Compound & Symmetry & Case & Functional & Remark & Result \\
\hline
Si substituting for Hf at the (011) twin boundary in monoclinic HfO2 & - & charge 0, one solute atom per 1.13 nm² & r²SCAN & not checked against measurements; the cut leaves faces that lie above the crystal's plain ones & Rice-Wang change in cleavage work per impurity atom (negative when embrittling), impurity at its minimum-energy site on either cleaved surface -0.33 eV; areal change in separation energy caused by the solute, for the most favorable site on either fracture surface -0.05 J/m^2; surface segregation energy from a substitutional site in bulk HfO2, solute at its most stable site on either fracture surface (negative if bound) -2.33 eV \\
amorphous GeO2 & - & reaction Ge-O + NH3 → Ge-NH2 + H-O of one molecule with one Ge-O bond, at one 1.76 Å bond picked for a low product, with the attacked Ge bonded to 4 O, and the leaving O to 2 Ge at an angle of 142° to the bond & r2SCAN on r2SCAN+rVV10 geometries & not checked against measurements; a learned potential made the glass & ΔE(free molecule + empty glass → pre-reaction complex) -0.45 eV \\
cubic Y2O3 & - & Ca_Y–V_O, charge 0, spin 1/2, on the Y site with 6 O at a mean 2.28 Å, about C1 symmetry, nucleus: O with 4 Y at 2.25 to 2.32 Å, 4.54 Å from the atom with the most spin & PBEsol on HSE06 geometries & - & ¹⁷O Fermi contact term -8.76 MHz; axial component of the ¹⁷O hyperfine tensor, (A∥ − A_iso)/2 -2.05 MHz; quadrupolar coupling constant χ of oxygen-17 0.54 MHz; atomic spin population (Voronoi partitioning) 0.035 electrons \\
pristine Rh(111) & - & ordered monolayer of the carboxylic acid C13H10O2 (R-COOH → RCOO* + ½ H2, R = biphenyl-4-yl), coverage 3.22 molecules nm⁻², 1 per surface cell & r2SCAN+rVV10 on rev-vdW-DF2 geometries & this kind of calculation missed its lab check; such changes were mostly too negative & work function change upon coating -1.37 eV \\
a bilayer of boron phosphide on WSSe (Se-W-S from the bottom) with its upper layer shifted 5/12 of the cell's long diagonal from AbA Ab stacking & - & sites lettered from the bottom, anions in capitals, strained to a common lattice, AbA Bc is at 1/3 & r2SCAN+rVV10 & not checked against measurements & ΔE relative to AbA Bc stacking 8.94 meV per unit cell; interlayer distance between facing atomic planes 3.432 Å; electrostatic potential offset between vacuum plateaus (top minus bottom) -588.9 mV \\
homogeneous gas reaction in which NiCl2 and GeH4 swap ligands to yield NiHCl and GeH3Cl & - & - & CCSD(T)//ωB97X-D3(BJ) & not checked against measurements; the saddle lies below the separated products; its basis overbinds saddles with such heavy atoms, so the barrier is probably too low & ΔH‡(298 K) relative to separated reactants on the triplet surface 67.8 kJ/mol \\
WC-type TaN & - & He_i center, lowest-energy structure on the migration pathway & r²SCAN & a doubtful electronic state; not checked against measurements & lowest eigenvalue of the elastic dipole tensor (positive for lattice expansion) 5.8 eV; second-largest principal component of the elastic dipole tensor (positive if the defect expands the lattice) 12.1 eV; elastic dipole tensor, max. principal value (> 0 for expansion) 12.1 eV \\
oxidative addition reaction Rh(Me-amd)(CO)(g) + HF(g) → RhH(Me-amd)F(CO)(g) & - & Me-amd: N,N'-dimethylacetamidinate & PBE0-D3(BJ)//ωB97X-D3(BJ) & the same calculation in ωB97M-V missed its lab check on activation energies & activation enthalpy at 298 K relative to the separated reactants on the singlet surface 6.1 kJ/mol \\
vacant O site near the boundary between non-crystalline La2O3 and non-crystalline HfO2 & - & within a-La2O3, 4.5 Å beyond interface 2, first shell of 4 La & HSE & one site in one model; shallow levels aren't counted; a lower structure may be missing & lowest-formation-energy charge state with the Fermi level at the valence band edge of amorphous La2O3 2 e; thermodynamically stable charge state for EF at the a-La2O3 CBM 0.00 e \\
B2 Ti1 & #191 & Cd diffusing by the vacancy mechanism, replacing titanium, with a titanium-site vacancy as its partner & r²SCAN & - & net Bader charge of the Cd atom in the transition state 0.59 e; magnetic moment of Cd at the transition state 0 Bohr magnetons; transition-state relaxation volume 10.6 Å³; d_min(Cd-B) at the TS 2.35 Å; d_min(Cd-Ti) at the TS 2.62 Å \\
Hf1 O4 Zr1 & #7 & W_Hf–O_i, polar orthorhombic phase, Hf and Zr in alternate (001) planes, charge -1, spin 1/2, about C1 symmetry, nucleus: Zr with 7 O at 2.05 to 2.28 Å, 3.48 Å from the atom with the most spin & PBEsol on HSE06 geometries & not checked against measurements & quadrupole interaction constant eQV_zz/h for zirconium-91 -34.3 MHz \\
Pt interstitial in a-Ru50Zr50 & - & geometry-optimized from the largest cavities, site average & RPBE on r2SCAN geometries & the same calculation in r2SCAN missed its lab check; a learned potential made the glass; single hops understate the barrier to diffusion & activation energy of the lowest-barrier elementary jump 1.13 eV \\
amorphous SnO2 & - & one H2 molecule, at one cell's lowest site, centred 2.32 Å from the nearest atom of the undisturbed glass, closest contact H to O 2.01 Å & rev-vdW-DF2 on r2SCAN+rVV10 geometries & not checked against measurements; a learned potential made the glass; for the intact gas, which may also react with the glass & binding energy of the dissolved species in the host (free gas as zero, negative if bound) 0.31 eV \\
Al1 Ni1 & #221 & random substitution of aluminum by zinc, defect-to-lattice-site ratio 11.8:100, corresponding to 24% of the aluminum positions & GGA-PBEsol & - & RMS atomic displacement from lattice sites 0.02 Å; ε_max, largest principal strain against the volume-matched perfect crystal, in any cell, ±2 pp 0.2 % \\
cubic zinc-blende GaN with 12.5% of the cations substituted by Mg and 12.5% by Sn & - & σ = 0, single SQS configuration, Ga36Mg6Sn6N48 & HSE06 on r2SCAN+rVV10 geometries & not checked against measurements & ΔEv relative to wurtzite (anion alignment) -0.20 eV; conduction-band offset relative to the wurtzite phase, aligned at the anions -0.01 eV \\
amorphous phase of In-Ga-Zn-O with 2:1:3 cation stoichiometry & - & In atom (bonded to 4 O; to 5 O without the defect; 2.46 Å from the defect) at an O vacancy (charge 0; the missing O was bonded to 3 In and 1 Zn; nearest metals In at 1.7 Å, Zn at 1.9 Å, In at 2.5 Å, In at 2.6 Å and In at 3.2 Å) & r²SCAN & not checked against measurements; a learned potential made the glass; includes a lasting rearrangement of the glass; with the core hole its sign may differ & initial-state In 1s binding energy relative to the average for indium in the defect-free film 0.71 eV; In 1s binding energy shift in the initial-state approximation, relative to the same atom without the defect 0.47 eV \\
rutile TiO2 & - & Os_Ti center, spin magnetic moments of 2 and 3 μB in charge states +2 and +1, respectively & r²SCAN & depends on the cell's size; this method missed its lab check & (2+/+) double donor level above the valence band 0.84 eV; (2+/+) double donor level below the conduction band 1.38 eV \\
TiN(111) surface with every next-layer N site occupied by NH & - & reaction N-H* + SiH2(NEt2)2 → N-SiH2(NEt2)* + HNEt2 (first ligand exchange), in-plane supercell area 0.93 nm² & RPBE//r2SCAN+rVV10 & not checked against measurements & adsorption energy before reaction (negative if bound) 0.55 eV; reaction energy ΔE, separated reactants → separated products 1.01 eV; reaction energy for the lowest-energy site found, between separated reactants and separated products -0.03 eV \\
the gas-phase dissociative ionization e⁻ + SnCl3(NHMe) → SnCl3 + NHMe⁺ (rearranged) + 2 e⁻ & - & - & CCSD(T)//ωB97X-D3(BJ) & not checked against measurements & minimum energy thermochemically required for the reaction at 0 K 8.81 eV \\
Hf1 O4 Si1 & #141 & Al_Si–P_Si, charge +1, spin 1/2, about Cs symmetry, nucleus: P with 4 O at 1.54 Å, part of the defect, 5.23 Å from the atom with the most spin & DD-PBE0 on HSE06 geometries & the isotropic part lacks core polarization & isotropic ³¹P hyperfine coupling constant -0.03 MHz; anisotropic part of the ³¹P hyperfine tensor, (A∥ − a_iso)/2 0.21 MHz \\
gaseous GaH(NMe3) & - & name: hydrido(trimethylamine)gallium & G0W0@ωB97X-D3(BJ)//ωB97X-D3(BJ) & not checked against measurements & binding energy of occupied level 14 counted down from the HOMO, degenerate levels counted once 29.4 eV \\
the gas-phase ligand exchange MoI4 + BCl3 → MoClI3 + BCl2I & - & - & transition-state theory with Eckart tunneling on r2SCAN-D4//ωB97X-D3(BJ) & not checked against measurements & log10 of the high-pressure-limit rate constant (cm³ molecule⁻¹ s⁻¹) at 100 °C -21.5; log10 of the high-pressure-limit rate constant (cm³ molecule⁻¹ s⁻¹) at 200 °C -20.0; log10 of the high-pressure-limit rate constant (cm³ molecule⁻¹ s⁻¹) at 300 °C -18.9; log10 of the high-pressure-limit rate constant (cm³ molecule⁻¹ s⁻¹) at 400 °C -18.2 \\
H-Si(100) surface (2×1, 1 H on each dimer atom) & - & etch step (*Si)2(*SiH)Si• + Cl2(g) → (*Si)2(*SiH)SiCl + Cl(g) (the dangling bond taking Cl from Cl2), A_cell = 1.18 nm² & HSE06-D3(BJ)//r2SCAN+rVV10 & not checked against measurements; without the halogen atom's spin-orbit coupling & reactant adsorption energy (negative if bound) -0.32 eV \\
Al2O3 on As-terminated GaAs(001) & - & As atom (bonded to 2 Ga at 2.43 to 2.48 Å and 1 Al at 2.65 Å; 0.0 Å from the defect's centre; 0.5 Å into the GaAs from the interface) at an As dangling bond (backed by two Ga) (charge -1; 0.5 Å into the GaAs from the interface) in a stack & PBEsol ΔSCF on HSE06 geometries & atoms' shifts narrowly missed their lab check; one small model of the interface & As 3d core-level shift relative to the same atom in the defect-free structure -1.01 eV; ΔEB^initial(As 3d) vs. the same atom without the defect -0.75 eV; final-state component of the As 3d CLS vs. the same atom in the defect-free cell -0.26 eV \\